Computed values

thermal ALD of Ni2Si on Ni-terminated δ-Ni2Si(100) (axes b < a < c) from Ni(Me-amd)2, then Si2Cl6, then H2 (doses: 10 Pa for 2 s then 100 Pa for 10 s then 100 Pa for 10 s, with 5 s purges, Me-amd: N,N'-dimethylacetamidinate) was studied in a mean-field microkinetic model on optB88-vdW//rev-vdW-DF2 (worse than guessing on published processes) (remark: this model missed its lab check; growth from the precursor alone may be false; the precursor already loosens a ligand as it lands; the model has no sink for the precursor's carbon, so any that stays limits growth; unlimited, CVD-like growth from an endless supply of gas, off the film's composition), where its net number of Ni atoms deposited per unit area per cycle at 100 °C equals 500 atoms/nm² and its net number of Si atoms deposited per unit area per cycle at 100 °C equals 0.013 atoms/nm². thermal ALD of NiSi2 on Si-terminated NiSi2(111) from Ni(EtCp)2, then SiH2I2 (doses: 10 Pa for 2 s then 100 Pa for 10 s, with 5 s purges) was studied in a mean-field microkinetic model on optB88-vdW//rev-vdW-DF2 (worse than guessing on published processes) (remark: this model missed its lab check; growth from the precursor alone may be false; the model has no sink for the precursor's carbon, so any that stays limits growth; saturation is unsure, as dense layers rebuild the surface; no growth of NiSi2; that may be false, as this functional puts deposition too far uphill; deposition starts late, within 200 more cycles), where its net number of Ni atoms deposited per unit area per cycle at 100 °C equals 0.00 atoms/nm² and its net number of Si atoms deposited per unit area per cycle at 100 °C equals 0.00 atoms/nm². thermal ALD of Ni on Ni(111) from Ni(tmeda)Cl2, then O3, then H2 (doses: 10 Pa for 2 s then 100 Pa for 10 s then 100 Pa for 10 s, with 5 s purges, tmeda: tetramethylethylenediamine) was studied in a mean-field microkinetic model on optB88-vdW//rev-vdW-DF2 (worse than guessing on published processes) (remark: this model missed its lab check; the model has no sink for the precursor's carbon, so any that stays limits growth; no growth of Ni; that may be false, as this functional puts deposition too far uphill), where its net number of Ni atoms deposited per unit area per cycle at 100 °C equals 0.00 atoms/nm².